| formula | space group | system | functional | remark | result |
|---|---|---|---|---|---|
| Mn3Fe2Co | - | (010) film, about 8 Å thick (on the ordered crystal's own axes), with Pt for the outermost Mn | r²SCAN | - | electronic DOS in a window of about ±0.2 eV centered on the Fermi energy 0.821 states/eV per atom |
| ScPd₄Ga₂Al | R3̄m | - | r²SCAN | - | unit-cell parameter a 4.404 Å; c 21.68 Å; density 8.717 g/cm³; avg. NN distance r_NN 2.610 Å; minimum interatomic distance 2.511 Å |
| AgCuS6 | C2/m | - | HSE06+D3(BJ) | - | computed bandgap 0.0 eV |
| ordered ZnS₀.₂₅Se₀.₇₅ | P3m1 | neutral Cu at an interstitial site, 32 atoms per supercell | LDA | doubtful: the moment doesn't fit the electron count, so bands are partly filled on this k-mesh | cell spin magnetic moment 0.667 μ_B; maximum local spin moment 0.191 μ_B |
| TiSn₂S₂Se₄ | C2/m | two-dimensional structure, 2-layer | HISS | - | valence band maximum below the vacuum level 6.5 eV |
| platinum diselenide (PtSe₂) | R3̄m | - | optB88-vdW | doubtful: the gap is so narrow that the bands may be crossed or inverted | computed minimum direct energy gap 0.549 eV |
| MnPt₂Al | P4/mmm | (110)-oriented surface, film 8.0 angstroms in thickness | LDA | not the ground state | work function φ 4.8 eV |
| La4Ag3Sn | I4/mmm | (100) surface, 8.1 Å film | r²SCAN | - | avg. NN distance r_NN 3.221 Å; film thickness (nucleus to nucleus) 5.720 Å; minimum interatomic distance 3.103 Å |
| CoAg4Cu3 | P3m1 | - | PBEsol | - | heat of formation 0.2 eV per atom |
| stannite Cu2HgSnSe4 | I-42m | Pb substituting for Sn, 1 in 5 | PBEsol | - | ΔE_sub 0.6 eV |
| NbRh₂Al | P4/mmm | neutral antisite Rh on the Al sublattice, vs. pure elements, 32 atoms/cell | PBEsol | - | formation enthalpy 3.4 eV |
| In₂GaP₂Sb | I4̄m2 | - | r²SCAN | - | cell volume per atom 27 Å^3/atom |
| Sr2PtI | P21/m | (010) surface, 8.9 Å film | MACE-MPA-0 (machine-learned potential) | - | specific surface energy 0.4 J m-2 |
| LuAuSi | P6̄m2 | (112̄0)-oriented surface, film 8.5 angstroms in thickness | r2SCAN+SOC | - | computed bandgap 0.0 eV |
| wurtz-stannite MgCu₂SiS₄ | - | Se atom occupying a S lattice site (site 2 of 3), on 1 of 16 sublattice sites | r²SCAN | - | unit-cell parameter a 7.570 Å; b-axis lattice constant 6.418 Å; c 6.199 Å; mean dopant-site bond length (CN = 4) 2.409 Å; relative change in volume per atom 1.011 % |
| ordered Y₄CSe₁.₅S₀.₅ | C2/m | - | PBEsol | - | electronic DOS in a window of about ±0.4 eV centered on the Fermi energy 0.572 states/eV per atom; ΔE_mix vs. Cmmm Y₄CS₂ and Cmmm Y₄CSe₂ 3.403 meV/atom |
| SrAgCrSe₃ | P2₁/m | neutral antisite Se on the Ag sublattice, 24 atoms per supercell | AM05+U | doubtful: the moment doesn't fit the electron count, so bands are partly filled on this k-mesh | cell spin magnetic moment 12.33 μ_B; maximum local spin moment 3.619 μ_B |
| ordered Hg₀.₅Zn₀.₅S₀.₅Te₀.₅ | I2₁2₁2₁ | neutral S self-interstitial, 32 atoms per supercell | HSE06 | - | largest atomic shift in the host crystal 1.184 Å |
| Ni₈ZnSi₂ | Immm | (001)-oriented surface, film 15.8 angstroms in thickness | HSE06 | - | computed bandgap 0.0 eV |
| MoNi₇ | P6̄m2 | neutral missing Ni atom (site 1 of 3), molybdenum-rich, 24 atoms/cell | r²SCAN | - | formation enthalpy 1.4 eV |
| SrAgIn2Sn | I4mm | (100) surface, 9.2 Å film | WC | - | computed bandgap 0.0 eV |
| VMo₂ | Cmcm | (010)-oriented surface, film 19.5 angstroms in thickness | HSE06 | doubtful: the k-mesh, or the interpolation on it, may be too coarse | electronic DOS in a window of about ±0.2 eV centered on the Fermi energy 0.493 states/eV per atom |
| Fe6Co3Pt4Ni3 | Cmmm | - | r2SCAN+rVV10 | - | electronic DOS in a window of about ±0.4 eV centered on the Fermi energy 0.588 states/eV per atom; spin polarisation in the vicinity of the Fermi level -59.02 %; maximum local spin moment 3.219 μ_B |
| Mg₃Ag₂Ga₉ | C2/m | (010)-oriented surface, film 9.6 angstroms in thickness | r2SCAN+SOC | - | work function φ 4.4 eV |